With PBEsol, we obtain for In3Al3N2As4 (P3m1) a mean atomic volume of 20.8 Å³/atom.